DFT results

r²SCAN+rVV10 with PBEsol's Born charges and ε∞ run on perovskite CaTiO3 with 1 Al for Ti and 1 Nb for Ti in 8 formula units, lowest arrangement found, stress-free, space group P-1, pseudocubic axes a ≤ b ≤ c, single domain at 0 K and fixed strain (remark: this method missed its lab check; functionals disagree over twofold along one direction; r2SCAN+rVV10 overestimates undoped CaTiO3's permittivity) finished: lowest principal static permittivity = 142, middle principal static permittivity = 194, highest principal static permittivity = 293